Simulation summary

Crystal  Space group  Functional  Result
Pd2CuIn  I4/mmm, no. 139  DFT (r2SCAN)  electrons per atom (filled shells, Pd 4d) 9.4; band centre from the Fermi level (filled shells, Pd 4d) -3.15 eV; electrons per atom (filled shells, Cu 3d) 9.8; band centre from the Fermi level (filled shells, Cu 3d) -2.52 eV; electrons per atom (filled shells, In 5s) 1.2; band centre from the Fermi level (filled shells, In 5s) -6.39 eV
La2S3  Pnma  r²SCAN+rVV10  electrons per atom (filled shells, La 5d) 1.8; electrons per atom (filled shells, La 4f) 0.2; band centre from the valence band top (filled shells, La 4f) -1.34 eV; electrons per atom (filled shells, S 3p) 4.7; band centre from the valence band top (filled shells, S 3p) -1.80 eV
NiPd3Pt12  P4/mmm, no. 123  DFT (r2SCAN)  electrons per atom (filled shells, Ni 3d) 8.7; band centre from the Fermi level (filled shells, Ni 3d) -2.16 eV; electrons per atom (filled shells, Pd 4d) 9.2; band centre from the Fermi level (filled shells, Pd 4d) -2.86 eV; electrons per atom (filled shells, Pt 5d) 8.9; band centre from the Fermi level (filled shells, Pt 5d) -3.38 eV
La2Zn17  R-3m, no. 166  DFT (r2SCAN)  electrons per atom (filled shells, La 5d) 3.4; band centre from the Fermi level (filled shells, La 5d) -2.06 eV; electrons per atom (filled shells, La 4f) 0.2; band centre from the Fermi level (filled shells, La 4f) -1.56 eV; electrons per atom (filled shells, Zn 3d) 10; band centre from the Fermi level (filled shells, Zn 3d) -7.63 eV
LiTl2AgF8  P-1, no. 2  DFT (r2SCAN)  electrons per atom (filled shells, Tl 6s) 0.7; band centre from the valence band top (filled shells, Tl 6s) -7.16 eV; electrons per atom (filled shells, Tl 6p) 0.5; band centre from the valence band top (filled shells, Tl 6p) -5.14 eV; electrons per atom (filled shells, Ag 4d) 9.9; band centre from the valence band top (filled shells, Ag 4d) -0.81 eV
C12H12BN8O4PbRe  P-1  r²SCAN+rVV10  electrons per atom (filled shells, B 2p) 1.5; band centre from the valence band top (filled shells, B 2p) -6.83 eV; electrons per atom (filled shells, C 2p) 2.7; band centre from the valence band top (filled shells, C 2p) -4.90 eV; electrons per atom (filled shells, O 2p) 4.7; band centre from the valence band top (filled shells, O 2p) -2.96 eV
beta-PbAlO(BO3)  -  DFT (r2SCAN)  electrons per atom (filled shells, B 2p) 1.1; band centre from the valence band top (filled shells, B 2p) -5.10 eV; electrons per atom (filled shells, O 2p) 5.0; band centre from the valence band top (filled shells, O 2p) -3.29 eV
LaAgZn3  Cmcm  DFT (r2SCAN)  electrons per atom (filled shells, Zn 3d) 10; band centre from the Fermi level (filled shells, Zn 3d) -7.29 eV
RbPaSe2Cl  P21/m, no. 11  r²SCAN+rVV10  electrons per atom (filled shells, Rb 4p) 6.0; band centre from the valence band top (filled shells, Rb 4p) -11.54 eV; electrons per atom (filled shells, Pa 6d) 2.3; electrons per atom (filled shells, Pa 5f) 1.8; band centre from the valence band top (filled shells, Pa 5f) -1.06 eV; electrons per atom (filled shells, Se 4p) 4.6
BaInSn4  F-43m  DFT (r2SCAN)  electrons per atom (filled shells, Ba 5p) 6.0; band centre from the Fermi level (filled shells, Ba 5p) -14.12 eV; electrons per atom (filled shells, In 5s) 1.7; band centre from the Fermi level (filled shells, In 5s) -4.56 eV; electrons per atom (filled shells, In 5p) 1.5; band centre from the Fermi level (filled shells, In 5p) -3.06 eV
sodium octahydrotriborate  Pmn21, no. 31  r²SCAN+rVV10  electrons per atom (filled shells, B 2p) 2.6; band centre from the valence band top (filled shells, B 2p) -2.28 eV; electrons per atom (filled shells, H 1s) 0.9; band centre from the valence band top (filled shells, H 1s) -3.01 eV
C6H10Cl2Cu2N2O2  C2/c, no. 15  r²SCAN+rVV10  electrons per atom (filled shells, N 2p) 3.8; band centre from the valence band top (filled shells, N 2p) -5.64 eV; electrons per atom (filled shells, H 1s) 0.6; band centre from the valence band top (filled shells, H 1s) -5.87 eV; electrons per atom (filled shells, Cu 3d) 9.6; band centre from the valence band top (filled shells, Cu 3d) -1.51 eV